Calculated properties

AuGa4Sb in R-3m, no. 166 (on the lattice of AuSn4Sb) was studied in r²SCAN, where its DOS within ~0.2 eV of EF equals 0.445 states/eV per atom.
Within PET-OMat-S (machine-learned potential), NaGaTe2 in P-4m2, no. 115 (+1% biaxial strain in the (001) plane) is found to have an E(ε) − E(0) of 0.943 meV atom⁻¹ and a ⟨σ∥⟩ (tension positive) of 0.418 GPa.
Within DD-r2SCANH, PbZrO3 in Amm2 (+1.5% uniaxial strain along [001]) is found to have a theoretical minimum direct band gap of 4.619 eV.
C38H22 in P21/c (at 2 GPa) was studied in PBEsol+D3, where its theoretical minimum direct band gap equals 1.330 eV.